According to r2SCAN, Si₂Ta₂TiZr (Amm2) (P = 12 GPa) has a density of states within about 0.2 eV of the Fermi level of 0.698 states/eV per atom. At the PBE level, a free-standing 2D crystal of HfSe₂Te₂Ti (lattice fixed to that of HfZrSe₂Te₂) (remark: doubtful) shows a density of states within about 0.2 eV of the Fermi level of 0.239 states/eV per atom. At the r2SCAN level, CHf₂N (P-3m1) shows a density of states within about 0.2 eV of the Fermi level of 0.267 states/eV per atom and a mean Fermi velocity of 5.889 10⁵ m/s. At the PBEsol level, CNZr₃ (R-3) shows a density of states within about 0.2 eV of the Fermi level of 0.726 states/eV per atom, a shear modulus (Hill average) of 98.54 GPa, a Young's modulus (Hill average) of 253.5 GPa, an elastic constant C11 of 324.2 GPa, an elastic constant C12 of 150.4 GPa and an elastic constant C13 of 120.6 GPa. According to PBE, face-centered cubic iridium has a density of states within about 0.2 eV of the Fermi level of 0.961 states/eV per atom, a mean Fermi velocity of 7.579 10⁵ m/s, a shear modulus (Hill average) of 219.5 GPa, a Young's modulus (Hill average) of 544.9 GPa, an elastic constant C11 of 585.0 GPa and an elastic constant C12 of 233.5 GPa. Experiment gives it a shear modulus of 220.41 GPa (298 K, average of experimental values), a Young's modulus of 517 GPa (polycrystal, annealed), a C11 of 580 GPa (fcc, 298 K) and a C12 of 242 GPa (fcc, 298 K). At the WC level, CuPt-ordered Ga2AsSb (R3m) (on the lattice of Al2AsSb) (remark: doubtful) shows a density of states within about 0.2 eV of the Fermi level of 0.036 states/eV per atom. At the PBEsol level, C₄Hf₃Ti (Pmmm) (+2% (001) biaxial strain, out-of-plane dimension fixed) shows a density of states within about 0.2 eV of the Fermi level of 0.149 states/eV per atom, an energy relative to the unstrained cell of 17.48 meV/atom and a mean in-plane stress, positive in tension of 11.57 GPa. According to PBEsol, CN₃Zr₄ (Pm-3m) (under biaxial strain of -1.5% in the (001) plane) has a density of states within about 0.2 eV of the Fermi level of 0.282 states/eV per atom and a mean in-plane stress, positive in tension of -10.54 GPa. According to WC, MoS₃SeV (P3m1) has a density of states within about 0.2 eV of the Fermi level of 0.429 states/eV per atom, a spin polarisation near the Fermi level of -31.36 % and a largest spin moment on one atom of 0.458 μB. At the PBEsol level, SrCaNb2O6 (Imm2) shows a density of states within about 0.2 eV of the Fermi level of 0.283 states/eV per atom. At the LDA level, B20 manganese monosilicide (P2₁3) shows a density of states within about 0.2 eV of the Fermi level of 0.900 states/eV per atom, a spin polarisation near the Fermi level of -12.81 % and a largest spin moment on one atom of 0.745 μB. Measurements on it find an ordered moment of 0.4 μB (B20, for Mn, approximate, low-temperature helical phase). At the TPSS level, molybdenum (Im-3m) (P = 5 GPa) shows a density of states within about 0.2 eV of the Fermi level of 0.612 states/eV per atom and a mean Fermi velocity of 8.100 10⁵ m/s. According to rev-vdW-DF2, hexagonal dicobalt germanide (P = 10 GPa) has a density of states within about 0.2 eV of the Fermi level of 1.004 states/eV per atom. According to r2SCAN, HfN₄Nb₂V (P2/m) (lattice fixed to that of HfTaNb₂N₄) has a density of states within about 0.2 eV of the Fermi level of 0.400 states/eV per atom, a spin polarisation near the Fermi level of 28.57 % and a largest spin moment on one atom of 1.893 μB. At the PBEsol level, AlB₄Zr (Pmmm) (under biaxial strain of +2% in the (001) plane) shows a density of states within about 0.2 eV of the Fermi level of 0.176 states/eV per atom, an energy relative to the unstrained cell of 10.88 meV/atom and a mean in-plane stress, positive in tension of 9.238 GPa. At the LDA level, CNNbTa (Pm) (+3% strain applied along the [100] axis) shows a density of states within about 0.2 eV of the Fermi level of 0.563 states/eV per atom. At the r2SCAN level, Co₂Ge₂Th (P4/nmm) shows a density of states within about 0.2 eV of the Fermi level of 0.778 states/eV per atom, a spin polarisation near the Fermi level of 2.34 % and a largest spin moment on one atom of 0.847 μB. According to PBE, a sheet of NbWS4 (+2% biaxial strain in its plane) has a density of states within about 0.2 eV of the Fermi level of 0.419 states/eV per atom, an energy relative to the unstrained cell of 11.09 meV/atom and a mean in-plane stress, positive in tension of 2.871 N/m. According to PBE+D3(BJ), MoNbSSe₃ (P3m1) has a density of states within about 0.2 eV of the Fermi level of 0.461 states/eV per atom. At the PBEsol level, Cr₃PSn (P-42₁m) (lattice fixed to that of Cr₃GeP) shows a density of states within about 0.2 eV of the Fermi level of 0.650 states/eV per atom, a spin polarisation near the Fermi level of 38.04 % and a largest spin moment on one atom of 1.567 μB. At the PBEsol level, a free-standing 2D crystal of Nb₂S₆Ta (lattice fixed to that of TaNb₂Se₆) shows a density of states within about 0.2 eV of the Fermi level of 0.565 states/eV per atom. At the LAK level, IrNiRuSi₆ (I4mm) (P = 4.5 GPa) shows a density of states within about 0.2 eV of the Fermi level of 0.378 states/eV per atom. According to PBE+D3, fluorite-type Al2Cu (Fm-3m) has a density of states within about 0.2 eV of the Fermi level of 0.273 states/eV per atom and a mean Fermi velocity of 11.83 10⁵ m/s. According to LDA, SrMnCoAs2 (I-4m2) (+1.6% biaxial strain in the (001) plane, other dimensions held) has a density of states within about 0.2 eV of the Fermi level of 0.777 states/eV per atom, a spin polarisation near the Fermi level of -35.01 % and a largest spin moment on one atom of 1.342 μB.